First-principles data

[CCSD(T)//ωB97X-D3(BJ)] the gas-phase dissociative ionization e⁻ + SiH3(NSi2H6) → SiH3⁺ + NSi2H6 + 2 e⁻ (remark: not checked against measurements): thermochemical onset at 0 K = 12.79 eV
[ωB97M-V//ωB97X-D3(BJ)] electron-impact ion-pair formation from gas-phase Pt(CO)₂(NH₃) producing Pt(CO)(NH₃)⁻ and CO⁺ (remark: not checked against measurements; unsure, as CCSD(T) disagrees): thermochemical onset at 0 K = 14.53 eV
[B2GP-PLYP-D3(BJ)//ωB97X-D3(BJ)] e + CHFBr → H + CFBr+ + 2e (dissociative ionization, gas phase) (remark: not checked against measurements): thermochemical onset at 0 K = 13.00 eV
[B2GP-PLYP-D3(BJ)//ωB97X-D3(BJ)] electron-impact ion-pair formation from gas-phase In(O₂CH)₂ yielding In(O₂CH)⁺ and O₂CH⁻ (remark: not checked against measurements): thermochemical onset at 0 K = 7.79 eV
[CCSD(T)//ωB97X-D3(BJ)] gas-phase dissociative electron attachment e⁻ + CHCl=CHCl → CHCl⁻ + CHCl, parent molecule: (Z)-1,2-dichloroethylene (remark: not checked against measurements; a ground state's spin is unsure; spin-contaminated): thermochemical onset at 0 K = 5.35 eV
[PBE0-D3(BJ)//ωB97X-D3(BJ)] e + ZrH₃ → H + ZrH₂+ + 2e (dissociative ionization, gas phase) (remark: not checked against measurements): thermochemical onset at 0 K = 9.98 eV
[PBE0-D3(BJ)//ωB97X-D3(BJ)] gas-phase dissociative ionization e⁻ + SbMe2(iPr) → SbMe(iPr) + CH3⁺ + 2 e⁻ (remark: not checked against measurements): thermochemical onset at 0 K = 12.48 eV
[PBE0-D3(BJ)//ωB97X-D3(BJ)] the gas-phase ion-pair formation e⁻ + SnCl3(O2CH) → SnCl3⁻ + O2CH⁺ (rearranged) + e⁻ (remark: not checked against measurements): thermochemical onset at 0 K = 7.04 eV
[r2SCAN-D4//ωB97X-D3(BJ)] the gas-phase dissociative electron attachment e⁻ + ZnCl(OtBu) → Zn(OtBu) + Cl⁻ (remark: not checked against measurements): thermochemical onset at 0 K = 0.88 eV
[ωB97M-V//ωB97X-D3(BJ)] gas-phase ion-pair formation e⁻ + ZnMe(O2CH) → ZnMe⁺ + O2CH⁻ + e⁻ (remark: not checked against measurements): thermochemical onset at 0 K = 8.43 eV
[B2GP-PLYP-D3(BJ)//ωB97X-D3(BJ)] gas-phase dissociative ionization e⁻ + SiH2(NsBu2) → SiH2 + NsBu2⁺ (rearranged) + 2 e⁻ (remark: not checked against measurements): thermochemical onset at 0 K = 7.45 eV
[B2GP-PLYP-D3(BJ)//ωB97X-D3(BJ)] gas-phase negative ion formation via e⁻ + MoBr(CO)₃ → Mo(CO)₃⁻ + Br (remark: not checked against measurements): thermochemical onset at 0 K = 1.66 eV
[PBE0-D3(BJ)//ωB97X-D3(BJ)] e + RuBr₂ → Br + RuBr+ + 2e (dissociative ionization, gas phase) (remark: not checked against measurements): thermochemical onset at 0 K = 11.44 eV
[r2SCAN-D4//ωB97X-D3(BJ)] gas-phase negative ion formation via e⁻ + SbHBr₂ → SbHBr⁻ + Br (remark: not checked against measurements): thermochemical onset at 0 K = 1.16 eV
[r2SCAN-D4//ωB97X-D3(BJ)] gas-phase negative ion formation via e⁻ + MnH(CO)₂ → Mn(CO)₂⁻ + H (remark: not checked against measurements; a ground state's spin is unsure): thermochemical onset at 0 K = 1.27 eV
[PBE0-D3(BJ)//ωB97X-D3(BJ)] the gas-phase dissociative ionization e⁻ + MoOCl(NEt2) → MoO(NEt2)⁺ (rearranged) + Cl + 2 e⁻ (remark: not checked against measurements; a ground state's spin is unsure): thermochemical onset at 0 K = 11.12 eV
[PBE0-D3(BJ)//ωB97X-D3(BJ)] gas-phase dissociative ionization e⁻ + MgCl(SMe) → MgCl + SMe⁺ + 2 e⁻ (remark: not checked against measurements): thermochemical onset at 0 K = 12.15 eV
[ωB97M-V//ωB97X-D3(BJ)] dissociative (e,2e) ionization of gas-phase GeH₂(AsH₃) to AsH₃⁺ and neutral GeH₂ (remark: not checked against measurements): thermochemical onset at 0 K = 10.31 eV
[ωB97M-V//ωB97X-D3(BJ)] gas-phase ion-pair formation e⁻ + Ir(EtCp)(C2H4) → Ir(C2H4)⁺ + EtCp⁻ + e⁻ (remark: not checked against measurements): thermochemical onset at 0 K = 9.73 eV
[B2GP-PLYP-D3(BJ)//ωB97X-D3(BJ)] gas-phase DEA channel GeH₃(CH=CH2) + e⁻ → GeH₃⁻ + C₂H₃ (remark: not checked against measurements): thermochemical onset at 0 K = 2.14 eV
[r2SCAN-D4//ωB97X-D3(BJ)] the gas-phase ion-pair formation e⁻ + In(CF3) → In⁺ + CF3⁻ + e⁻ (remark: not checked against measurements): thermochemical onset at 0 K = 6.66 eV
[B2GP-PLYP-D3(BJ)//ωB97X-D3(BJ)] gas-phase dissociative ionization e⁻ + FeCp(OH) → FeCp⁺ + OH + 2 e⁻ (remark: not checked against measurements): thermochemical onset at 0 K = 11.16 eV
[r2SCAN-D4//ωB97X-D3(BJ)] formation of the SeI₃⁺/I⁻ ion pair in electron collisions with free SeI₄ molecules (remark: not checked against measurements): thermochemical onset at 0 K = 5.35 eV
[PBE0-D3(BJ)//ωB97X-D3(BJ)] gas-phase DEA channel MoO₂(NH₂) + e⁻ → MoO₂⁻ + NH₂ (remark: not checked against measurements): thermochemical onset at 0 K = 2.07 eV
[B2GP-PLYP-D3(BJ)//ωB97X-D3(BJ)] gas-phase dissociative electron attachment e⁻ + Mn(MeCp)(CO)2 → Mn(MeCp)(CO)⁻ + CO (remark: not checked against measurements; a ground state's spin is unsure; spin-contaminated): thermochemical onset at 0 K = 1.27 eV
[ωB97M-V//ωB97X-D3(BJ)] gas-phase dissociative electron attachment e⁻ + CuCp(thf) → Cu(thf) + Cp⁻, thf: tetrahydrofuran (remark: not checked against measurements): thermochemical onset at 0 K = 1.35 eV
[B2GP-PLYP-D3(BJ)//ωB97X-D3(BJ)] the gas-phase dissociative electron attachment e⁻ + BMe2(NSi2H6) → BMe(NSi2H6)⁻ (rearranged) + CH3 (remark: not checked against measurements): thermochemical onset at 0 K = 2.26 eV
[r2SCAN-D4//ωB97X-D3(BJ)] gas-phase dissociative electron attachment e⁻ + AsHPh → AsH + Ph⁻ (remark: not checked against measurements): thermochemical onset at 0 K = 2.11 eV
[PBE0-D3(BJ)//ωB97X-D3(BJ)] the gas-phase dissociative electron attachment e⁻ + SnH(vinyl) → SnH⁻ + C2H3 (remark: not checked against measurements): thermochemical onset at 0 K = 1.45 eV
[CCSD(T)//ωB97X-D3(BJ)] gas-phase dissociative ionization e⁻ + Ti(NEt2) → Ti⁺ + NEt2 + 2 e⁻ (remark: not checked against measurements; a ground state's spin is unsure): thermochemical onset at 0 K = 9.93 eV
[PBE0-D3(BJ)//ωB97X-D3(BJ)] gas-phase electron-impact dissociative ionization BF₂(NH₃) + e⁻ → F⁺ + BF(NH₃) + 2e⁻ (remark: not checked against measurements; a ligand is only loosely held, with no true bond): thermochemical onset at 0 K = 23.24 eV
[PBE0-D3(BJ)//ωB97X-D3(BJ)] gas-phase electron-impact dissociative ionization GeH₂Br + e⁻ → Br⁺ + GeH₂ + 2e⁻ (remark: not checked against measurements): thermochemical onset at 0 K = 14.35 eV